First-principles data

| compound | space group | system | functional | result |
|---|---|---|---|---|
| Pd4NiMn3 | Fmmm | - | DFT (r2SCAN) | volume 14.3 Å³/atom |
| Sn4AuPd2 | C2/m | 119Sn Mössbauer spectrum | DFT (r2SCAN) | mean isomer shift against CaSnO3 or SnO2 2.19 mm/s |
| Ni2DyP2 | I4/mmm | - | DFT (r2SCAN) | absorption of a small sphere in water (400 to 700 nm) 16 μm²/μm³; absorption of a small sphere in water (700 to 1350 nm) 6.0 μm²/μm³ |
| Ga4La3Si2 | C2/m | - | DFT (r2SCAN) | electrons per atom (filled shells, La 5d) 2.2; band centre from the Fermi level (filled shells, La 5d) -1.97 eV; electrons per atom (filled shells, La 4f) 0.1; band centre from the Fermi level (filled shells, La 4f) -1.82 eV; electrons per atom (filled shells, Ga 4s) 1.0; band centre from the Fermi level (filled shells, Ga 4s) -7.27 eV |
| Pd2EuLa | Amm2 | - | DFT (r2SCAN) | plasma frequency 3.71 eV; rms Fermi velocity 4.23 ×10⁵ m/s; resistivity times mean free path 16.3 ×10⁻¹⁶ Ω m²; lowest plasma frequency 3.29 eV; highest plasma frequency 4.08 eV; resistivity times mean free path along best axis 13.5 ×10⁻¹⁶ Ω m² |
| sillimanite-type LiZnSO4F | - | - | DFT (r2SCAN) | electrons per atom (filled shells, Zn 3d) 10; band centre from the valence band top (filled shells, Zn 3d) -3.83 eV; electrons per atom (filled shells, S 3p) 1.2; band centre from the valence band top (filled shells, S 3p) -6.35 eV; electrons per atom (filled shells, O 2p) 5.0; band centre from the valence band top (filled shells, O 2p) -3.10 eV |
| Ag6Te2Se | C2/c | - | r2SCAN+rVV10 | electrons per atom (filled shells, Ag 4d) 9.9; band centre from the Fermi level (filled shells, Ag 4d) -4.62 eV; electrons per atom (filled shells, Te 5s) 1.9; band centre from the Fermi level (filled shells, Te 5s) -11.54 eV; electrons per atom (filled shells, Te 5p) 4.6; band centre from the Fermi level (filled shells, Te 5p) -3.04 eV |
| Ti4GeC2As | P-6m2 | - | DFT (r2SCAN) | states at the Fermi level per eV per atom of its element (Ti 3d) 0.57; states at the Fermi level per eV per atom of its element (Ge 4s) 0.008; states at the Fermi level per eV per atom of its element (Ge 4p) 0.12; states at the Fermi level per eV per atom of its element (C 2p) 0.027; states at the Fermi level per eV per atom of its element (As 4s) 0.004; states at the Fermi level per eV per atom of its element (As 4p) 0.24 |
| Sc6GeSb2Te3 | C2/m | - | DFT (r2SCAN) | mean Bader charge (Sc) 1.58 e; mean Bader charge (Ge) -2.03 e; mean Bader charge (Sb) -1.68 e; mean Bader charge (Te) -1.36 e |
| Ni2BaSbAs | P4/nmm | - | DFT (r2SCAN) | interband ε2 (0.5 eV) 47; interband ε2 (0.75 eV) 34; interband ε2 (1 eV) 26; interband ε2 (1.25 eV) 13; interband ε2 (1.5 eV) 11; interband ε2 (2 eV) 7.4 |
| Al3Cu2NiZrY2 | Amm2 | - | DFT (r2SCAN) | states at the Fermi level per eV per atom of its element (Y 4d) 0.98; states at the Fermi level per eV per atom of its element (Zr 4d) 1.49; states at the Fermi level per eV per atom of its element (Ni 3d) 0.37; states at the Fermi level per eV per atom of its element (Cu 3d) 0.15; states at the Fermi level per eV per atom of its element (Al 3p) 0.49 |
| FrBrCl3 | P1 | - | r2SCAN+rVV10 | calculated band gap 2.62 eV |
| Ga3TiZr4 | Pmm2 | - | DFT (r2SCAN) | volume 19.6 Å³/atom |
| IrRu3 | Pmmn | - | DFT (r2SCAN) | mean Bader charge (Ru) 0.13 e; mean Bader charge (Ir) -0.40 e |
| CsAc2PtO5 | P4/mbm | - | DFT (r2SCAN) | electrons per atom (filled shells, Ac 5f) 0.4; band centre from the valence band top (filled shells, Ac 5f) -2.24 eV; electrons per atom (filled shells, O 2p) 4.8; band centre from the valence band top (filled shells, O 2p) -2.37 eV |
| Mn2AgGeTe4 | I-42m | - | hybrid DFT (HSE06) | calculated least direct gap 0.54 eV |